DFT results

## 4H-SiC, yttrium incorporated on the carbon sublattice (YC), 4H polytype, quasi-cubic (k) C site, charge +2, 1 unpaired electron, Y relaxed off the site, no free-carrier scattering, averaged over directions
PBEsol (partly with r²SCAN force constants) + T-matrix and Boltzmann transport results
remark: the same calculation in r2SCAN missed its lab check on dopants that give free carriers; the defect's scattering is probably a little low; leaves out scattering by the defect's spin or reorientation; from a small supercell, whose images affect the defect strongly
300 K lattice thermal conductivity at a defect density of 1E17 cm-3: 420 W/mK
lattice thermal conductivity κL (300 K, 1e18 defects/cm³): 386 W/mK
kL (300 K, defect conc. 1e19 cm⁻³): 256 W/mK
lattice thermal conductivity (LTC) with 1 × 10^20 defects/cm^3 at T = 300 K: 101 W/mK

## α-Al2O3 in R-3c, #167, tin incorporated on the aluminum sublattice (SnAl), charge -1, no free-carrier scattering, 1e20 defects/cm³
HSE06 (partly with r²SCAN force constants) + T-matrix and Boltzmann transport results
remark: the same calculation in r2SCAN missed its lab check on dopants that give free carriers; the defect's scattering is probably a little low; may not be converged in the phonon mesh
lattice thermal conductivity perpendicular to the c axis at 300 K: 25.0 W/mK
κph(300 K) along c: 25.9 W/mK